PET-OMat-S (machine-learned potential) predicts that LiScSSe (#156) has a bulk modulus K of 48 GPa.
DFT-PBEsol predicts that NiPdAgIn (Pmmm) has a bulk modulus K of 152 GPa.
DFT-HSE06 predicts that Ta2ZnAl (#38) has a bulk modulus K of 167 GPa.
Stillinger-Weber (force field) gives ordered HgS0.4Se0.6 (#160) a bulk modulus K of 58 GPa.
DFT-PBEsol predicts that MoGaAs (P4/nmm) has a bulk modulus K of 173 GPa.
rVV10 predicts that YSeI (#59) has a bulk modulus K of 23 GPa.
DFT-PBEsol predicts that Pt4ZnGe2 (#123) has a bulk modulus K of 189 GPa.
PET-MAD-S 1.6 (machine-learned potential) gives Ga3AlNSb3 (#6) a bulk modulus K of 62 GPa.
DFT-HSE06 predicts that SrCaAu2Ga2 (#164) has a bulk modulus K of 54 GPa.
DFT-PBEsol predicts that YRh2B2 (Fddd) has a bulk modulus K of 188 GPa.
DFT-PBEsol predicts that CaAu3B (#99) has a bulk modulus K of 122 GPa.
PET-OMAD-S (machine-learned potential) gives Sr2AuAs (#225) a bulk modulus K of 45 GPa.